Simulation summary

Task: estimate the PET-OMAD-S (machine-learned potential) result for Ag$_{4}$CdMg$_{3}$ (Im-3m).
Answer: E$_{f}$ -0.21 eV/atom

Task: estimate the optB86b-vdW result for AlWCN (P3m1).
Answer: E$_{f}$ -0.33 eV/atom